First-principles data

- half-Heusler TiRhSb: r2SCAN static permittivity 25.7